Computed values

crystal; symmetry; case; functional; remark; result
hexagonal MgZn5; P-62m; -; AM05; doubtful; density of states within about 0.2 eV of the Fermi level 0.281 states/eV per atom
hexagonal Zr2PdN; P63/mmc; -; DFT-LDA; -; density of states within about 0.2 eV of the Fermi level 0.815 states/eV per atom
La2Rh2Ag; P2/m; +1.2% biaxial strain in the (001) plane; BEEF-vdW; -; density of states within about 0.2 eV of the Fermi level 0.600 states/eV per atom
B19 NbPt; -; -; r²SCAN+D3(BJ); -; "density of states within about 0.2 eV of the Fermi level 0.805 states/eV per atom; mean Fermi velocity 4.316 10⁵ m/s"
hexagonal Sc2Si; P63/mmc; -; r²SCAN-L; -; density of states within about 0.2 eV of the Fermi level 1.329 states/eV per atom
MgTiTa; P4/nmm; -; HSE12s; -; density of states within about 0.2 eV of the Fermi level 0.643 states/eV per atom
cubic Li3Tl; Fm-3m; (111) biaxial strain, ε = +0.5%; HISS; -; "density of states within about 0.2 eV of the Fermi level 0.338 states/eV per atom; mean Fermi velocity 9.882 10⁵ m/s; energy relative to the unstrained cell 0.169 meV/atom; mean in-plane stress, positive in tension 0.315 GPa"
tetragonal BaZrAg; P4/nmm; -; HISS+SOC; -; density of states within about 0.2 eV of the Fermi level 1.105 states/eV per atom
orthorhombic Zr2Fe2Al; Immm; under uniaxial strain of -3% in the [100] direction; hybrid DFT (HSE06); -; "density of states within about 0.2 eV of the Fermi level 0.446 states/eV per atom; energy relative to the unstrained cell 7.304 meV/atom; uniaxial stress, positive in tension -4.802 GPa"
tetragonal ruthenium monoboride; I41md; -; MN15-L; -; "density of states within about 0.2 eV of the Fermi level 0.586 states/eV per atom; mean Fermi velocity 3.360 10⁵ m/s"
alpha′-Ag3In; -; applied [110]–[001] shear of +1.8%; WC; -; "density of states within about 0.2 eV of the Fermi level 0.296 states/eV per atom; mean Fermi velocity 12.18 10⁵ m/s; energy relative to the unstrained cell -0.008 meV/atom; shear stress 0.382 GPa"
cubic Mn2RuSi; F-43m; -; hybrid DFT (HSE06); -; "density of states within about 0.2 eV of the Fermi level 0.188 states/eV per atom; spin polarisation near the Fermi level 85.54 %; largest spin moment on one atom 4.112 μB"
tetragonal Ta5Cr; P4/mmm; -; rev-vdW-DF2; -; density of states within about 0.2 eV of the Fermi level 1.285 states/eV per atom
rhombohedral NbBSe; R-3m; +1.5% [1-100] uniaxial strain, lateral dimensions fixed; r²SCAN+D3(BJ); -; "density of states within about 0.2 eV of the Fermi level 0.199 states/eV per atom; energy relative to the unstrained cell 2.967 meV/atom; uniaxial stress, positive in tension 4.087 GPa"
Co2N; Pnnm; +1.6% biaxial strain in the (001) plane; DFT (PBEsol); -; "density of states within about 0.2 eV of the Fermi level 0.879 states/eV per atom; energy relative to the unstrained cell 5.474 meV/atom; mean in-plane stress, positive in tension 6.075 GPa"
tetragonal Ta4Nb3; I4/mmm; -; optB88-vdW; -; density of states within about 0.2 eV of the Fermi level 1.514 states/eV per atom